Simulation summary

compound; functional; mean distance from the Ru site to its 7 nearest neighbours [Å]
arsenopyrite-type RuAsS; PBEsol; 2.447